Computed values

compound; symmetry; case; functional; mean outward NN displacement Δr around the defect [Å]; maximum change in position of a host atom [Å]
ordered Ga0.4Al0.6N; I-4m2; neutral N vacancy (next to 4 Ga), 50-atom cell; hybrid DFT (HSE06); -0.070; 0.143